Calculated properties

* LiCa4B3N6 (space group #229): HSE06 calculated minimum direct band gap 4.19 eV
* Ca2Zn(PO4)2 (space group #2): r²SCAN calculated minimum direct band gap 4.81 eV